First-principles data

At the r²SCAN level, cubic SnZnLi2 [Fm-3m] (remark: elastically unstable) shows a calculated density of 4.91 g/cc.
At the r²SCAN level, hexagonal Ru2ZrBa3O9 [P6_3/mmc] shows a calculated density of 6.77 g/cc.
At the r²SCAN level, hexagonal Nb3K3Si2O13 [P-62c] shows a calculated density of 3.89 g/cc.
At the r2SCAN+rVV10 level, tetragonal ZnSrSb2 [P4/nmm] shows a calculated density of 6.00 g/cc.
According to r²SCAN, monoclinic YBaBS4 [P2_1/m] (remark: elastically unstable) has a calculated density of 3.90 g/cc.
At the r²SCAN level, tetragonal AlW4V5 [P4/mmm] shows a calculated density of 11.7 g/cc.
At the r²SCAN level, tetragonal Sn4AlAu3Sr2 [P-4m2] shows a calculated density of 8.47 g/cc.
At the r2SCAN+U level, tetragonal HfMnSr2O6 [I4/m] shows a calculated density of 6.83 g/cc.